Computed values

Calculations on KLaTi2O6 (C2/m) (-2% uniaxial strain along [010]) with r2SCAN meta-GGA yield a longest distance from Ti to its first shell of neighbours of 1.953 Å and a mean transverse strain of 0.447 %.

Calculations on C49 TiSi2 (Cmcm) (+1% biaxial strain in the (100) plane) with r2SCAN meta-GGA yield a longest distance from Ti to its first shell of neighbours of 2.813 Å and a strain normal to the (100) plane of -0.572 %.

Calculations on rhombohedral barium metatitanate (+1% uniaxial strain along [11-20]) with r2SCAN meta-GGA (remark: doubtful: two programs disagree under PBEsol) yield a longest distance from Ti to its first shell of neighbours of 2.188 Å.

Calculations on Ti6HfNb2In3 (Cmmm) with r2SCAN meta-GGA yield a longest distance from Ti to its first shell of neighbours of 3.534 Å.